First-principles data

Q: What does PBEsol ΔSCF on r²SCAN+rVV10 geometries give for a surface O atom (bonded to Si, and to Ni of the adsorbate; 0.2 Å below the adsorbate-free surface's top heavy atom) beside the adsorbed product of the step O-H* + Ni(acac)2 → O-Ni(acac)* + Hacac on α-cristobalite SiO2(101) with 4.9 single silanols per nm² (coverage 0.61 per nm²) (remark: its lab check passed, but had no case like this; the product may have lower forms)?
A: The core-level O 1s binding energy (from the vacuum level of the adsorbate-free surface, calibrated to one measured line) is 535.93 eV and the core-level O 1s binding-energy shift (relative to the substrate's own line) is -2.01 eV.